Relaxed structures from a DFT study of one H2 molecule on free-standing graphene with a trivacancy

They can include metastable forms, forms that only their symmetry keeps from distorting, and reference structures, such as a clean host or a free molecule. Many lattices were held, and may come from another functional. Learned potentials proposed many of the starting structures, and made any amorphous part.

A sheet (69 C and 2 H atoms, net moment 1.9 μB), relaxed in r2SCAN+rVV10:
71
Lattice="14.7365 0 0 -7.3683 12.7622 0 0 0 14" pbc="T T F"
H 0.001 0.73 6.137
C 4.915 0.11 7.004
C 7.369 0.119 7.004
C 9.824 0.11 7.004
C 0.001 1.414 7.001
C 2.409 1.396 7.002
C 12.33 1.395 7.002
C 4.913 1.523 7.003
C 7.369 1.544 7.004
C 9.826 1.523 7.003
C -1.248 2.188 7.002
C 1.25 2.188 7.002
C 3.663 2.175 7.003
C 11.076 2.174 7.003
C 6.142 2.255 7.004
C 8.597 2.255 7.004
C -1.243 3.601 7.002
C 1.245 3.601 7.002
C 3.682 3.624 7.003
C 11.057 3.624 7.002
C 6.146 3.683 7.003
C 8.593 3.683 7.003
C -2.465 4.343 7.002
C 0.001 4.318 7.002
C 2.467 4.343 7.002
C 4.914 4.381 7.003
C 7.369 4.413 7.003
C 9.825 4.38 7.003
C 0.001 5.737 7.002
C -2.469 5.775 7.002
C 2.471 5.775 7.003
C 4.93 5.827 7.003
C 9.809 5.826 7.002
C 7.369 5.855 7.003
C -3.694 6.519 7.002
C -1.23 6.465 7.003
C 1.232 6.465 7.003
C 3.697 6.519 7.003
C 6.156 6.587 7.002
C 8.582 6.587 7.002
C -3.699 7.949 7.003
C -1.226 7.887 7.003
C 1.228 7.886 7.003
C 3.701 7.95 7.003
C 6.17 8.058 7.002
C 8.568 8.058 7.002
C -2.448 8.609 7.003
C 0.001 8.601 7.004
C 2.45 8.609 7.003
C -4.924 8.713 7.002
C 4.925 8.713 7.002
C 7.369 8.873 7.002
C -2.431 10.027 7.004
C 0.001 10.027 7.004
C 2.433 10.027 7.004
C -4.905 10.146 7.002
C 4.907 10.146 7.002
C 7.369 10.486 7.001
C -3.626 10.737 7.003
C -1.212 10.744 7.004
C 1.214 10.744 7.004
C 3.627 10.737 7.003
C -5.986 11.085 7.001
C 5.987 11.086 7.001
C -3.677 12.142 7.003
C 3.679 12.142 7.003
C -1.223 12.164 7.004
C 1.225 12.164 7.004
C -4.973 12.669 7.002
C 4.976 12.667 7.002
H 0.001 0.728 7.863

A sheet (69 C and 2 H atoms, net moment 2 μB), relaxed in r2SCAN+rVV10:
71
Lattice="14.7365 0 0 -7.3683 12.7622 0 0 0 14" pbc="T T F"
C 4.894 0.114 7.001
C 7.35 0.141 7.001
C 9.789 0.163 7
C 12.142 0.246 6.999
H -0.086 0.507 6.998
C 2.358 1.38 7
C 4.872 1.524 7.001
C -0.067 1.586 6.999
C 7.335 1.563 7.001
C 9.786 1.581 7.001
C 12.227 1.603 7
C 1.169 2.206 7
C 3.611 2.166 7
C -1.256 2.294 6.999
C 6.103 2.259 7.001
C 8.557 2.285 7.001
C 11 2.308 7
C 1.21 3.644 7
C 3.644 3.623 7
C -1.248 3.703 7
C 6.114 3.679 7.001
C 8.566 3.704 7.001
C 11.019 3.721 7.001
C -2.477 4.415 7.001
C -0.005 4.379 7.001
C 2.439 4.361 7
C 4.879 4.369 7
C 7.341 4.408 7.001
C 9.797 4.423 7.001
C -2.461 5.825 7.001
C 0.009 5.803 7.001
C 2.461 5.79 7.001
C 4.91 5.81 7
C 7.361 5.836 7
C 9.811 5.842 7.001
C -3.688 6.538 7.001
C -1.215 6.513 7.001
C 1.239 6.51 7.001
C 3.689 6.517 7
C 6.147 6.552 7
C 8.588 6.556 7.001
C -1.202 7.928 7.002
C 1.252 7.934 7.001
C 3.708 7.946 7
C -3.672 7.956 7.001
C 6.18 7.998 7
C 8.611 7.985 7.001
C -2.426 8.632 7.002
C 0.026 8.64 7.001
C -4.893 8.678 7.001
C 2.481 8.651 7.001
C 4.939 8.672 7
C 7.422 8.744 7
C -2.408 10.044 7.002
C -4.865 10.105 7.001
C 0.031 10.063 7.001
C 2.488 10.077 7.001
C 4.962 10.097 7
C 7.467 10.234 7
C -3.607 10.736 7.001
C -1.192 10.767 7.002
C 1.246 10.781 7.001
C 3.705 10.791 7
C 6.187 10.794 7
C -5.97 10.96 7
H 6.093 11.886 7
C -3.688 12.139 7.001
C -1.233 12.181 7.001
C 1.21 12.2 7.001
C 3.656 12.218 7
C -4.981 12.678 7

A sheet (69 C and 2 H atoms, net moment 1 μB), relaxed in r2SCAN+rVV10:
71
Lattice="14.7365 0 0 -7.3683 12.7622 0 0 0 14" pbc="T T F"
C 2.402 1.365 5.446
C 12.339 1.371 5.445
C 9.835 1.525 5.45
C 0.003 1.603 5.437
C -1.225 2.188 5.441
C 1.23 2.187 5.441
C 3.647 2.163 5.448
C 11.093 2.166 5.448
C -1.233 3.633 5.444
C 1.241 3.633 5.444
C 3.676 3.626 5.447
C 11.067 3.629 5.447
C 6.146 3.687 5.449
C 8.597 3.688 5.449
C 0.003 4.333 5.444
C -2.459 4.358 5.446
C 2.463 4.358 5.446
C 4.907 4.382 5.448
C 7.37 4.416 5.449
C 9.834 4.383 5.448
C -2.465 5.79 5.447
C 0.004 5.764 5.446
C 2.473 5.789 5.447
C 4.93 5.835 5.448
C 9.815 5.835 5.448
C 7.371 5.865 5.448
C -3.693 6.53 5.448
C -1.225 6.48 5.447
C 1.231 6.48 5.447
C 3.698 6.53 5.448
C 6.158 6.597 5.448
C 8.584 6.598 5.448
C -1.221 7.902 5.448
C 1.23 7.902 5.448
C -3.697 7.966 5.448
C 3.704 7.964 5.448
C 6.175 8.073 5.447
C 8.569 8.073 5.447
C -2.447 8.621 5.449
C 0.003 8.612 5.449
C 2.453 8.621 5.449
C -4.923 8.732 5.448
C 4.929 8.73 5.448
C 7.372 8.891 5.447
C -2.427 10.037 5.45
C 0.004 10.04 5.45
C 2.436 10.037 5.45
C -4.901 10.164 5.448
C 4.912 10.163 5.448
C 7.374 10.535 5.446
C -3.622 10.743 5.45
C 3.629 10.744 5.449
C -5.973 11.136 5.447
C 5.985 11.123 5.447
C -3.676 12.145 5.45
C 3.681 12.146 5.45
C -4.993 12.652 5.448
C 4.991 12.66 5.448
C 4.91 0.112 5.451
C 7.37 0.124 5.451
C 9.83 0.114 5.45
C 4.908 1.526 5.45
C 7.371 1.552 5.451
C 6.139 2.259 5.45
C 8.6 2.26 5.45
C -1.209 10.753 5.45
C 1.215 10.753 5.45
C -1.221 12.17 5.451
C 1.227 12.172 5.451
H 0.003 0.089 7.821
H -0.013 0.14 8.563

A sheet (69 C and 2 H atoms, net moment 1 μB), relaxed in r2SCAN+rVV10:
71
Lattice="14.7365 0 0 -7.3683 12.7622 0 0 0 14" pbc="T T F"
C 0.002 1.606 5.645
C 4.908 0.116 5.667
C 7.369 0.128 5.668
C 9.829 0.117 5.668
C 2.4 1.369 5.66
C 12.338 1.375 5.661
C 4.906 1.53 5.666
C 9.834 1.529 5.667
C 7.37 1.555 5.668
C -1.226 2.192 5.653
C 1.228 2.191 5.653
C 3.645 2.167 5.663
C 11.091 2.169 5.664
C 6.137 2.263 5.667
C 8.599 2.263 5.667
C -1.235 3.637 5.658
C 1.24 3.637 5.657
C 3.674 3.63 5.662
C 11.065 3.632 5.663
C 6.144 3.69 5.665
C 8.596 3.692 5.665
C 0.002 4.337 5.658
C -2.46 4.362 5.661
C 2.462 4.362 5.661
C 4.905 4.386 5.663
C 7.369 4.42 5.665
C 9.832 4.387 5.664
C -2.467 5.794 5.662
C 0.002 5.768 5.661
C 2.472 5.793 5.662
C 4.928 5.839 5.663
C 9.813 5.839 5.663
C 7.37 5.869 5.663
C -3.695 6.534 5.663
C -1.226 6.484 5.663
C 1.229 6.484 5.663
C 3.697 6.534 5.663
C 6.156 6.6 5.663
C 8.582 6.602 5.663
C -1.222 7.906 5.664
C 1.229 7.906 5.665
C -3.698 7.969 5.664
C 3.703 7.968 5.664
C 6.174 8.077 5.662
C 8.568 8.077 5.662
C -2.448 8.625 5.665
C 0.002 8.615 5.665
C 2.452 8.625 5.665
C -4.924 8.735 5.663
C 4.927 8.734 5.663
C 7.37 8.895 5.661
C -2.428 10.041 5.666
C 0.003 10.044 5.667
C 2.435 10.04 5.667
C -4.903 10.168 5.663
C 4.91 10.167 5.664
C 7.372 10.538 5.661
C -3.623 10.747 5.665
C 3.628 10.748 5.666
C -1.21 10.756 5.668
C 1.214 10.757 5.668
C -5.974 11.139 5.661
C 5.984 11.127 5.662
C -3.677 12.149 5.666
C -1.222 12.174 5.668
C 1.226 12.175 5.668
C 3.68 12.15 5.667
C -4.995 12.655 5.663
C 4.99 12.663 5.664
H -6.958 12.752 8.232
H 7.044 12.741 8.355
